First-principles data

Formula; Space group; System; Functional; Calculated bandgap [eV]
ordered KCl0.5I0.5; P4/mmm; lattice fixed to that of Tl2ClI; GGA-PBE; 4.19